- Rb₃LiMn₂Cl₉ (space group P3̄m1, trigonal): r2SCAN+U+rVV10 μ_0M 0.29 T, spin polarization at the Fermi level 100 %
- Co₂Pd₂Pt₃ (space group C2/m, monoclinic): r2SCAN μ_0M 0.69 T, spin polarization at the Fermi level -50 %
- CaMnNiP₂ (space group I4̄m2, tetragonal): r2SCAN μ_0M 0.52 T, spin polarization at the Fermi level -12 %
- CoPdZn₂ (space group P4/mmm, tetragonal): r2SCAN μ_0M 0.34 T, spin polarization at the Fermi level 16 %
- Ni₂Rh₃Pt₈ (space group P1̄, triclinic): r2SCAN μ_0M 0.42 T, spin polarization at the Fermi level -12 %
- MnCr₃(PO₄)₆ (space group P1, triclinic): r2SCAN+U μ_0M 0.20 T
- Ni2PaO6 (space group C2/m): r2SCAN+U μ_0M 0.11 T, spin polarization at the Fermi level 100 %
- Eu₄OI₆ (space group P6₃mc, hexagonal): r2SCAN+rVV10 μ_0M 0.89 T
- Ce₂AsI₂ (space group P3̄m1, trigonal): r2SCAN+rVV10 μ_0M 0.15 T, spin polarization at the Fermi level 30 %
- Rb₂LaMg₃F₁₂ (space group R3̄m, rhombohedral): r2SCAN μ_0M 0.044 T, spin polarization at the Fermi level -100 %
- Mn₃Fe(PO₄)₆ (space group R3, rhombohedral): r2SCAN+U μ_0M 0.32 T, spin polarization at the Fermi level 97 %
- Sr₆PdCu (space group R3̄, rhombohedral): r2SCAN μ_0M 0.008 T, spin polarization at the Fermi level 4 %